Computed values

| Crystal | System | Functional | Activation energy for interstitial lithium hopping from a machine-learning force field [eV] | MLFF-predicted migration energy E_m for 3D diffusion of Li_i [eV] |
|---|---|---|---|---|
| barylite-1O (BaBe₂O₇Si₂) | ion: Li, by: interstitial | the learned potential PET-MAD (on structures that it relaxed and DFT didn't) | 0.81 | 0.97 |